First-principles data

PBEsol, harmonic gives Re₃Ni (Pm-3m, no. 221) (element: Ni) a 1D u_rms (Ni, 298 K, PBEsol) of 0.059 Å.